When rhombohedral PdNiY3 (R-3) is calculated with r²SCAN, the net magnetic moment is 0.03 μB per atom.
We ran G0W0@r2SCAN on Si7C7F (P-3m1) and found that its calculated band gap by G0W0 is 2.73 eV.
We ran r²SCAN on monoclinic Al22GdSi6BO48 (Pm) and found that its formation energy is -3.16 eV per atom.
We ran r²SCAN on the (311) pyrochlore cadmium pyrotantalate surface and found that its surface energy is 1.50 J/m².
When the (01-1) surface of Cu3Ge2Nb2O12 (P1) is calculated with r2SCAN+U (remark: may be polar), the surface energy is 0.98 J/m².
We ran r2SCAN+rVV10 on hexagonal BiCa2I (P-6m2) and found that its formation energy is -1.28 eV per atom.
When the (0001) rhombohedral Bi8Se9 surface (R-3m) is calculated with r2SCAN+rVV10, the surface energy is 0.15 J/m².
When GeSi7 (P21) is calculated with r2SCAN+rVV10, the volume is 20.5 Å³ per atom.
When the (110) tetragonal HfTe4 surface (P4/mcc) is calculated with r2SCAN+rVV10, the work function is 4.54 eV.
When monoclinic ZnCdRb2H2Te2 (P2_1/m) (carriers: holes) is calculated with HSE (remark: or more), the hole mass in HSE06, in the heaviest direction is 50 mₑ.
When the (100) orthorhombic NdBCTe surface (Cmce) is calculated with r2SCAN+rVV10 (remark: 4f levels left out), the ionization potential is 5.69 eV.
We ran r2SCAN+rVV10 on BeAu2O4 (Fddd) and found that its bulk modulus is 145 GPa.
We ran r²SCAN on trigonal Ga23Ge2As23 (P3m1) and found that its density is 5.26 g/cm³, its energy above competing phases is 27 meV/atom and its cohesive energy is 3.31 eV/atom.
We ran r²SCAN on trigonal Nb4Ga2In3Li3O8 (P-3) and found that its volume is 13.2 Å³ per atom.
We ran r²SCAN on monoclinic SnPd2La (P2/m) and found that its formation energy is -0.86 eV per atom.
When NiPd3Cu2In2 (C2/m) is calculated with r²SCAN, the shear modulus is 62 GPa and the Young's modulus is 165 GPa.